Crystal & Symmetry & Case & Method & Remark & Result \\
\hline
NiAs-type CoAs & - & (21$\bar{3}$0) face & r²SCAN & - & surface energy 1.30 J/m² \\
Lu3SnC & Pm-3m & (100) surface & r²SCAN+rVV10 & - & surface energy 1.36 J/m² \\
CaMgGeO4 & Pnma & - & derived from HSE06, and from the study of self-trapping (r²SCAN, with the carrier's self-interaction removed), with any spin-orbit correction & - & computed band gap, with any spin-orbit shift, less the depth of the self-trapped hole's level 3.58 eV \\
rhombohedral Zr$_4$CN$_3$ & #166 & dilute limit of Cu doping & r²SCAN & - & heat of solution of Cu 1.75 eV; heat of solution of Cu at saturation 1.75 eV; change of volume by one atom of Cu -1.1 Å³; excess of the heat at saturation over that from the element 0.00 eV \\
rhombohedral Sc$_4$Sr$_3$O$_9$ & #146 & - & r²SCAN, with faces that a learned potential relaxed and DFT didn't & - & formation energy of a 5 nm particle, from slabs that a learned potential relaxed and DFT didn't -3.385 eV per atom \\
cubic In$_4$SbAs$_3$ & #215 & F$_{\mathrm{i}}$ & the study of a defect (r²SCAN+rVV10, against HSE06's band edges) & - & defect's formation energy in mid-gap, under the growth that favours it 0.72 eV; interstitial's formation energy in mid-gap, from its element -2.92 eV \\
wurtz-stannite SnCdLi$_2$S$_4$ & - & - & r²SCAN & - & binding energy of a hydrogen-like donor 82.2 meV; orbital radius of a hydrogen-like donor 11.8 Å; static permittivity that screens a point charge 7.5 \\
rhombohedral Sn$_4$Ti$_6$Hf & #166 & - & r²SCAN & the magnetic order is undecided & magnetic moment 0.00 μB per atom \\